Compound; Symmetry; Method; Result
triclinic Ba2CoO9S3; P-1; Boltzmann equation in r²SCAN+U; "κ_C/(κ_P + κ_C) at T = 300 K (r2SCAN+U phonon BTE) 26.07 %; mean phonon Γ/ω (r2SCAN+U, 300 K) 4.5 %"
Cd3CoFe8O16; P-4m2; Boltzmann equation in r²SCAN+U; "κ_C/(κ_P + κ_C) at T = 300 K (r2SCAN+U phonon BTE) 7.00 %; average phonon linewidth-to-frequency ratio at 300 K from the Boltzmann transport equation with r2SCAN+U 2.50 %"